Calculated properties

When Zn2SeS (space group P-4m2) is calculated with HSE, the HSE06 BTE lattice thermal conductivity κL in the best-conducting direction at 300 K is 19.45 W m-1 K-1.